AlCaNiSi₂ [I-4m2] by DFT (LDA) => density of states within about 0.2 eV of the Fermi energy 0.248 states/eV per atom
ordered ZnS₀.₇₅Se₀.₂₅ [P-4m2] by DFT (PBEsol) => softest optical mode frequency at q = 0 (negative if unstable) 65.48 1/cm, ε∞ (isotropic average) 6.414, isotropically averaged refractive index n(λ → ∞) 2.533, ne − no -0.006
nickel monoboride [P6₃/mmc] by AM05 => density of states within about 0.2 eV of the Fermi energy 0.635 states/eV per atom, average vF 3.432 10⁵ m/s
AcAlTe₂ [P2₁/m] by DFT (r2SCAN) => average Al nearest-neighbor distance 2.689 angstrom
O₆PbSnTi₂ [Amm2], +3.6% biaxial strain in the (001) plane by DFT (PBEsol) (remark: without LO-TO splitting) => highest Γ-point phonon frequency 812 1/cm
VWP2 [Imm2] by LDA+SOC => density of states within about 0.2 eV of the Fermi energy 0.527 states/eV per atom, average vF 3.729 10⁵ m/s
Pb₂SeSn₃Te₄ [C2/m] by DFT (PBEsol) => calculated Eg 0.00 eV
Mg2InN [R-3m] by PET-OMat-S (machine-learned potential) => volume per atom 17.3 Å³ per atom
ZrTa2C [Cmmm] by SG4 => volume per atom 15.9 Å³ per atom
AuCuSi₂Sr [I-4m2], -0.8% uniaxial strain along [001] by optB88-vdW => volume per atom 18.9 Å³ per atom
CN₂SiTa₄ [Pmm2] by HISS => density of states within about 0.2 eV of the Fermi energy 0.230 states/eV per atom
ordered Bi₂Se₀.₅Te₂.₅ [C2/m] by DFT (PBEsol) => softest optical mode frequency at q = 0 (negative if unstable) -51.56 1/cm
ordered In₀.₂Ga₀.₄Al₀.₄P [Imm2] by AM05 => E_f -0.41 eV atom⁻¹
CSi₆Sn [Pm] by DFT (PBEsol) => calculated Eg 0.00 eV
LaPdZnGe2 [I-4m2], -1% biaxial strain in the (110) plane by hybrid DFT (HSE06) => softest optical mode frequency at q = 0 (negative if unstable) 44.47 1/cm
Pd₇Ti [Fm-3m], -1.5% biaxial strain in the (001) plane by hybrid DFT (HSE06) => density of states within about 0.2 eV of the Fermi energy 0.571 states/eV per atom, strain energy per atom 4.007 meV atom⁻¹, average in-plane stress (tensile positive) -2.817 GPa